Computed values

r2SCAN with spin–orbit coupling gives C18H16BrFO2 (space group P1) a magnitude of the valence-band spin splitting of 1 meV and a conduction-band spin splitting of 0.00 meV.

r2SCAN with spin–orbit coupling gives RaPb2Se3 (space group Immm) a magnitude of the valence-band spin splitting of 0.00 meV, a k-linear spin-splitting coefficient of the valence band of 0.00 eV Å, a conduction-band spin splitting of 0.00 meV and a conduction-band spin-splitting coefficient α of 0.00 eV Å.

r2SCAN with spin–orbit coupling gives FrNaH2 (space group P4/nmm) a magnitude of the valence-band spin splitting of 0.00 meV, a k-linear spin-splitting coefficient of the valence band of 0.00 eV Å, a conduction-band spin splitting of 0.00 meV and a conduction-band spin-splitting coefficient α of 0.00 eV Å.

r2SCAN with spin–orbit coupling predicts that NaSb(PO4)2 (space group C2/m) has a magnitude of the valence-band spin splitting of 0.00 meV, a k-linear spin-splitting coefficient of the valence band of 0.00 eV Å, a conduction-band spin splitting of 0.00 meV and a conduction-band spin-splitting coefficient α of 0.00 eV Å.

r2SCAN with spin–orbit coupling gives Ge4Sb2Te7 (space group R-3m) a magnitude of the valence-band spin splitting of 0.00 meV, a k-linear spin-splitting coefficient of the valence band of 0.00 eV Å, a conduction-band spin splitting of 0.00 meV and a conduction-band spin-splitting coefficient α of 0.00 eV Å.

r2SCAN with spin–orbit coupling predicts that RaBi2O6 (space group P-31m) has a magnitude of the valence-band spin splitting of 0.00 meV, a k-linear spin-splitting coefficient of the valence band of 0.00 eV Å, a conduction-band spin splitting of 0.00 meV and a conduction-band spin-splitting coefficient α of 0.00 eV Å.

r2SCAN with spin–orbit coupling gives RbCoCr2O8 (space group P-1) a magnitude of the valence-band spin splitting of 0.00 meV, a k-linear spin-splitting coefficient of the valence band of 0.00 eV Å, a conduction-band spin splitting of 0.00 meV and a conduction-band spin-splitting coefficient α of 0.00 eV Å.

r2SCAN with spin–orbit coupling gives InTa2F11 (space group Ibam) a magnitude of the valence-band spin splitting of 0.00 meV, a k-linear spin-splitting coefficient of the valence band of 0.00 eV Å, a conduction-band spin splitting of 0.00 meV and a conduction-band spin-splitting coefficient α of 0.00 eV Å.

r2SCAN with spin–orbit coupling gives needle-like SrHfSe3 (space group Pnma) a magnitude of the valence-band spin splitting of 0.00 meV, a k-linear spin-splitting coefficient of the valence band of 0.00 eV Å, a conduction-band spin splitting of 0.00 meV and a conduction-band spin-splitting coefficient α of 0.00 eV Å.

r2SCAN with spin–orbit coupling predicts that α-CdP2 has a magnitude of the valence-band spin splitting of 0.00 meV and a conduction-band spin splitting of 10 meV.

r2SCAN with spin–orbit coupling gives Li2O2 (space group P-62m) a magnitude of the valence-band spin splitting of 0.00 meV and a conduction-band spin splitting of 0.00 meV.

r2SCAN with spin–orbit coupling predicts that RbBiSeS (space group R3m) has a magnitude of the valence-band spin splitting of 73 meV, a conduction-band spin splitting of 0.00 meV and a conduction-band spin-splitting coefficient α of 0.11 eV Å.

r2SCAN with spin–orbit coupling predicts that AgCuIn2S4 (space group I-4) has a magnitude of the valence-band spin splitting of 1 meV, a k-linear spin-splitting coefficient of the valence band of 0.07 eV Å, a conduction-band spin splitting of 0.00 meV and a conduction-band spin-splitting coefficient α of 0.08 eV Å.

r2SCAN with spin–orbit coupling gives LaAuOSe (space group P4bm) a magnitude of the valence-band spin splitting of 8 meV, a k-linear spin-splitting coefficient of the valence band of 0.18 eV Å, a conduction-band spin splitting of 0.00 meV and a conduction-band spin-splitting coefficient α of 0.16 eV Å.

r2SCAN with spin–orbit coupling gives InSeI (space group P3m1) a magnitude of the valence-band spin splitting of 44 meV and a conduction-band spin splitting of 8 meV.

r2SCAN with spin–orbit coupling predicts that NiS6Br2 (space group P-1) has a magnitude of the valence-band spin splitting of 0.00 meV, a k-linear spin-splitting coefficient of the valence band of 0.00 eV Å, a conduction-band spin splitting of 0.00 meV and a conduction-band spin-splitting coefficient α of 0.00 eV Å.

r2SCAN with spin–orbit coupling predicts that YBrF2 (space group R-3m) has a magnitude of the valence-band spin splitting of 0.00 meV, a k-linear spin-splitting coefficient of the valence band of 0.00 eV Å, a conduction-band spin splitting of 0.00 meV and a conduction-band spin-splitting coefficient α of 0.00 eV Å.

r2SCAN with spin–orbit coupling predicts that C14H12Cl2N2O (space group P-1) has a magnitude of the valence-band spin splitting of 0.00 meV, a k-linear spin-splitting coefficient of the valence band of 0.00 eV Å, a conduction-band spin splitting of 0.00 meV and a conduction-band spin-splitting coefficient α of 0.00 eV Å.

r2SCAN with spin–orbit coupling gives Na2SnSi2O7 (space group P-1) a magnitude of the valence-band spin splitting of 0.00 meV, a k-linear spin-splitting coefficient of the valence band of 0.00 eV Å, a conduction-band spin splitting of 0.00 meV and a conduction-band spin-splitting coefficient α of 0.00 eV Å.

r2SCAN with spin–orbit coupling predicts that C8H11NO3S2 (space group P-1) has a magnitude of the valence-band spin splitting of 0.00 meV, a k-linear spin-splitting coefficient of the valence band of 0.00 eV Å, a conduction-band spin splitting of 0.00 meV and a conduction-band spin-splitting coefficient α of 0.00 eV Å.

r2SCAN with spin–orbit coupling predicts that C9H12INO3 (space group P21) has a magnitude of the valence-band spin splitting of 62 meV and a conduction-band spin splitting of 30 meV.

r2SCAN with spin–orbit coupling predicts that C5H11NO (space group Fdd2) has a magnitude of the valence-band spin splitting of 0.00 meV and a conduction-band spin splitting of 0.00 meV.

r2SCAN with spin–orbit coupling predicts that C12H18Cl4N2OZn (space group P-1) has a magnitude of the valence-band spin splitting of 0.00 meV, a k-linear spin-splitting coefficient of the valence band of 0.00 eV Å, a conduction-band spin splitting of 0.00 meV and a conduction-band spin-splitting coefficient α of 0.00 eV Å.

r2SCAN with spin–orbit coupling predicts that CaGe(BO3)2 (space group C2/c) has a magnitude of the valence-band spin splitting of 0.00 meV, a k-linear spin-splitting coefficient of the valence band of 0.00 eV Å, a conduction-band spin splitting of 0.00 meV and a conduction-band spin-splitting coefficient α of 0.00 eV Å.